First-principles data

GaAlNSb (space group P3m1) by r²SCAN -> calculated energy gap 0.00 eV
CsTlNaYCl6 (space group F-43m) by GW (G0W0 from PBE) -> calculated energy gap 6.60 eV
Mg2CuAlS4 (space group I-42m) by HSE06 -> calculated energy gap 3.52 eV
rocksalt KBr by GGA-PBEsol -> calculated energy gap 4.33 eV [lab value: band gap 7.5 eV (rock-salt, approximate)]